MACE-MPA-0 (machine-learned potential) predicts that Ge7Si in C2/m has a formation energy of 0.0 eV per atom. AM05 predicts that the NbTa(010) surface in Cmme (7.0 Å thick) has a density of electronic states g(E) within roughly 0.2 eV on either side of the Fermi level of 1.381 states/eV per atom.